Compound	Symmetry	System	Functional	Result
trigonal TaHf2C3	P-3m1	lattice fixed to that of Hf2ZrC3	PBEsol	average nearest-neighbor distance ⟨dNN⟩ 2.300 Å; mean distance between the tantalum site and the 6 closest atoms 2.277 Å
rhombohedral perovskite NbKO3	-	+2% strain along the [11-20] axis, no transverse cell relaxation	PBEsol	average nearest-neighbor distance ⟨dNN⟩ 2.064 Å; smallest first-neighbour distance of niobium 1.890 Å; longest Nb bond length in the first coordination shell 2.162 Å
CuPt-ordered GaAs0.5Sb0.5	-	-	PBE	average nearest-neighbor distance ⟨dNN⟩ 2.539 Å; lattice parameter a 4.228 Å; length of lattice vector c 20.72 Å; mean distance between the gallium site and the 4 closest atoms 2.591 Å
trigonal ordered Ti0.25Hf0.75SeTe	P3m1	lattice fixed to that of TiPt3Se4Te4	PBE+D3(BJ)	average nearest-neighbor distance ⟨dNN⟩ 2.660 Å; mean distance between the hafnium site and the 6 closest atoms 2.679 Å
tetragonal Bi2LuO4Cl	P4/mmm	(001) biaxial strain, ε∥ = -1.5%, ε⊥ = 0	PBE	average nearest-neighbor distance ⟨dNN⟩ 2.380 Å; smallest first-neighbour distance of lutetium 2.325 Å; longest Lu bond length in the first coordination shell 2.325 Å
orthorhombic CoRu3	Pmm2	lattice fixed to that of Ru3Rh	r2SCAN	average nearest-neighbor distance ⟨dNN⟩ 2.635 Å; mean distance between the cobalt site and the 12 closest atoms 2.671 Å
orthorhombic GaAlPBi	Pmm2	lattice fixed to that of GaAlAsBi	PBE	average nearest-neighbor distance ⟨dNN⟩ 2.578 Å; mean distance between the phosphorus site and the 4 closest atoms 2.524 Å
orthorhombic ordered AlAs0.5Sb0.5	Pmn21	lattice fixed to that of Ga2AsSb	PBEsol	average nearest-neighbor distance ⟨dNN⟩ 2.497 Å; mean distance between the aluminum site and the 4 closest atoms 2.554 Å
tetragonal NiNaKF4	I4mm	+2% strain along the [110] axis, no transverse cell relaxation	PBEsol	average nearest-neighbor distance ⟨dNN⟩ 2.112 Å; smallest first-neighbour distance of sodium 2.408 Å; longest Na bond length in the first coordination shell 2.864 Å
trigonal Ga2Sn2S5	P-3m1	lattice fixed to that of Ge2Ga2S5	rev-vdW-DF2	average nearest-neighbor distance ⟨dNN⟩ 2.567 Å; mean distance between the tin site and the 6 closest atoms 2.770 Å
Mg2GaAl3O8	Cm	+1.5% uniaxial strain along [010], other dimensions held	PBEsol	average nearest-neighbor distance ⟨dNN⟩ 1.912 Å; smallest first-neighbour distance of aluminum 1.770 Å; longest Al bond length in the first coordination shell 2.047 Å
rhombohedral Al4NiPt3	R3	(0001) biaxial strain, ε∥ = +1%, ε⊥ = 0	PBEsol	average nearest-neighbor distance ⟨dNN⟩ 2.521 Å; smallest first-neighbour distance of nickel 2.500 Å; longest Ni bond length in the first coordination shell 2.611 Å
orthorhombic InCu	Imma	lattice fixed to that of AuIn	PBEsol	average nearest-neighbor distance ⟨dNN⟩ 2.719 Å; mean distance between the copper site and the 10 closest atoms 2.917 Å
monoclinic ordered PtGe0.5Si0.5	Pm	lattice fixed to that of Ni2GeSi	PBE	average nearest-neighbor distance ⟨dNN⟩ 2.350 Å; mean first-shell distance at the Pt site 2.522 Å
ordered HfS0.5Se1.5	-	2D sheet, isotropic in-plane strain of +3%	PBE	average nearest-neighbor distance ⟨dNN⟩ 2.654 Å; geometric thickness (center to center of the outermost atoms) 3.155 Å; smallest first-neighbour distance of sulfur 2.577 Å; longest S bond length in the first coordination shell 2.581 Å
trigonal AuLi2Mg3	P-3m1	(10-10) biaxial strain, ε∥ = +1.5%, ε⊥ = 0	PBEsol	average nearest-neighbor distance ⟨dNN⟩ 2.800 Å; smallest first-neighbour distance of lithium 2.771 Å; longest Li bond length in the first coordination shell 3.450 Å
tetragonal SnCdCu2S4	I-42m	lattice fixed to that of Cu2ZnSnS4	PBEsol	average nearest-neighbor distance ⟨dNN⟩ 2.281 Å; mean distance between the cadmium site and the 4 closest atoms 2.471 Å
tetragonal IrPtGeSi	P4mm	lattice fixed to that of PtNiGeSi	PBEsol	average nearest-neighbor distance ⟨dNN⟩ 2.388 Å; mean distance between the iridium site and the 6 closest atoms 2.477 Å
cubic HgAgH3	Pm-3m	lattice fixed to that of NaHgH3	PBEsol	average nearest-neighbor distance ⟨dNN⟩ 2.132 Å; mean distance between the silver site and the 12 closest atoms 2.785 Å
trigonal ordered In0.5Al0.5As0.5Sb0.5	P3m1	(10-10) biaxial strain, ε∥ = +1.5%, ε⊥ = 0	PBEsol	average nearest-neighbor distance ⟨dNN⟩ 2.581 Å; smallest first-neighbour distance of antimony 2.674 Å; longest Sb bond length in the first coordination shell 2.857 Å
rhombohedral CaB3C3	R3m	lattice fixed to that of CeB3C3	PBEsol	average nearest-neighbor distance ⟨dNN⟩ 1.653 Å; mean distance between the calcium site and the 6 closest atoms 2.583 Å
BiSbI6	-	2D sheet, uniaxial strain of -1% parallel to the shortest primitive vector	PBE	average nearest-neighbor distance ⟨dNN⟩ 3.066 Å; geometric thickness (center to center of the outermost atoms) 3.622 Å; smallest first-neighbour distance of iodine 3.058 Å; longest I bond length in the first coordination shell 3.119 Å; in-plane strain perpendicular to the loading direction 0.342 %
SnSi2	Imm2	+2.25% shear strain between [010] and [001]	PBE	average nearest-neighbor distance ⟨dNN⟩ 2.453 Å; smallest first-neighbour distance of tin 2.597 Å; longest Sn bond length in the first coordination shell 2.641 Å
GeTiO4	F-43m	on the lattice of GeSiO4	PBEsol	average nearest-neighbor distance ⟨dNN⟩ 1.646 Å; mean distance between the titanium site and the 4 closest atoms 1.690 Å
TiV2NbSi8	Pmm2	+2% biaxial strain in the (001) plane, other dimensions held	r2SCAN	average nearest-neighbor distance ⟨dNN⟩ 2.513 Å; smallest first-neighbour distance of silicon 2.405 Å; longest Si bond length in the first coordination shell 3.035 Å
trigonal In2YN3	P-3m1	lattice fixed to that of YSc2N3	PBE	average nearest-neighbor distance ⟨dNN⟩ 2.323 Å; mean distance between the indium site and the 6 closest atoms 2.321 Å
hexagonal VBiSe4	P-6m2	strained +3% in shear between [11-20] and [0001]	PBE+D3(BJ)	average nearest-neighbor distance ⟨dNN⟩ 2.712 Å; smallest first-neighbour distance of bismuth 2.883 Å; longest Bi bond length in the first coordination shell 2.884 Å
Fe2SeS	P-6m2	on the lattice of Ti2SeS	PBEsol	average nearest-neighbor distance ⟨dNN⟩ 2.464 Å; mean distance between the iron site and the 6 closest atoms 2.514 Å
cubic Ge3N4	I-43d	+2.4% strain along the [110] axis, no transverse cell relaxation	PBEsol	average nearest-neighbor distance ⟨dNN⟩ 1.857 Å; smallest first-neighbour distance of nitrogen 1.855 Å; longest N bond length in the first coordination shell 1.871 Å
Bi2Al4O9	Pbam	+6.75% shear strain between [001] and [010]	PBEsol	average nearest-neighbor distance ⟨dNN⟩ 1.853 Å; smallest first-neighbour distance of oxygen 1.747 Å; longest O bond length in the first coordination shell 2.171 Å
tetragonal PtMnAs	P42/mmc	lattice fixed to that of MnPtSb	r2SCAN	average nearest-neighbor distance ⟨dNN⟩ 2.718 Å; mean distance between the arsenic site and the 10 closest atoms 2.969 Å
rhombohedral AlTaCSi	R3m	lattice fixed to that of ZrAlCSi	PBE	average nearest-neighbor distance ⟨dNN⟩ 2.317 Å; mean distance between the tantalum site and the 3 closest atoms 2.278 Å